[HSE06] monoclinic HfO2, Bi_Hf, charge 0, spin 1/2, about C1 symmetry, nucleus: O with 3 Hf at 2.15 to 2.22 Å, 1 Bi at 2.26 Å and 1 O at 2.47 Å, 2.26 Å from the atom with the most spin (remark: this charge is never the stable one): p-projected spin magnetization within the atom's PAW sphere = 0.115 electrons
[HSE06] Si2N2O (Cmc21), F on O's site next to O on N's site, charge +1, spin 1/2, about C1 symmetry, nucleus: O with 2 Si at 1.60 to 1.63 Å, 3.78 Å from the atom with the most spin (remark: this charge is never the stable one): p-projected spin magnetization within the atom's PAW sphere = 0.002 electrons
[HSE06] wurtzite GaN (P63mc), interstitial Pt, charge +3, spin 1/2, about C1 symmetry, nucleus: N with 4 Ga at 1.98 to 2.03 Å and 1 Pt at 2.37 Å, 2.37 Å from the atom with the most spin (remark: this charge is never the stable one): p-projected spin magnetization within the atom's PAW sphere = 0.109 electrons
[HSE06] ordered Hf0.5Zr0.5O2 (Pc), Ta_Hf, polar orthorhombic phase, Hf and Zr in alternate (001) planes, charge -2, spin 1/2, about C1 symmetry, nucleus: O with 2 Hf at 2.13 to 2.26 Å and 2 Zr at 2.15 to 2.25 Å, 3.7 Å from the atom with the most spin (remark: this charge is never the stable one): p-projected spin magnetization within the atom's PAW sphere = 0.005 electrons
[HSE06] AlN, Ge_Al-Zn_Al pair, charge +1, spin 1/2, about C1 symmetry, nucleus: N with 3 Al at 1.90 Å and 1 Zn at 2.22 Å, with the most spin: p-projected spin magnetization within the atom's PAW sphere = 0.405 electrons
[HSE06] α-Al2O3, C_O-Ga_Al pair, charge +3, spin 1/2, about C1 symmetry, nucleus: O with 1 C at 1.42 Å and 3 Al at 1.95 to 2.08 Å, 1.42 Å from the atom with the most spin: p-projected spin magnetization within the atom's PAW sphere = 0.051 electrons
[HSE06] MgO, B_Mg-N_O pair, charge -1, spin 1/2, about Cs symmetry, nucleus: O with 6 Mg at 2.02 to 2.12 Å, 4.02 Å from the atom with the most spin (remark: this charge is never the stable one): p-projected spin magnetization within the atom's PAW sphere = 0.002 electrons
[HSE06] cubic O3Y2, Ca_Y, charge 0, spin 1/2, on the Y site with 6 O at a mean 2.28 Å, about C1 symmetry, nucleus: O with 4 Y at 2.27 to 2.35 Å, 2.82 Å from the atom with the most spin (remark: a lower, rearranged state exists): p-projected spin magnetization within the atom's PAW sphere = 0.066 electrons